DFT results

Within DFT (r2SCAN), a (001)-oriented surface of Fe5Ta3O15 in C2/c (remark: may be polar) is found to have a γ_surf of 0.7 J m⁻².
A (100)-oriented surface of Hf3VPd4Sn4 in P-43m was studied in DFT (r2SCAN), where its γ_surf equals 1.6 J m⁻².
Within DFT (r2SCAN), a (103)-oriented surface of Fe3Si4B in I4/mcm is found to have a γ_surf of 1.1 J m⁻².
A (013)-oriented surface of Ca2RuSbO7 in Imma was studied in DFT (r2SCAN) (remark: may be polar), where its γ_surf equals 1.4 J m⁻².
Within DFT (r2SCAN), a (10-10)-oriented surface of NbWFe4 in P6_3mc is found to have a γ_surf of 2.8 J m⁻².
Within r²SCAN+rVV10, a (111)-oriented surface of VNiSb in F-43m is found to have a γ_surf of 1.6 J m⁻².
A (001)-oriented surface of Li9Be2As2O2Cl3 in I4/mmm was studied in DFT (r2SCAN), where its γ_surf equals 0.2 J m⁻².
Within DFT (r2SCAN), a (01-12)-oriented surface of Cs3BI6 in P3 is found to have a γ_surf of 0.0 J m⁻².